Computed values

1. oxygen-vacancy–hydrogen complex near the interface of an amorphous ZrO₂ film on amorphous Al₂O₃, at a depth of 5.2 Å in amorphous Al₂O₃ from interface 1: r2SCAN meta-GGA (remark: one site in one model; one charge is only metastable; the glass itself may hold the carrier; the passivant doesn't stay bonded at the defect; includes a wider rearrangement of the stack; the same calculation in HSE06 missed its lab check) Fermi level above the amorphous ZrO₂ VBM at which charge states +2 and +1 have equal formation energy -0.24 eV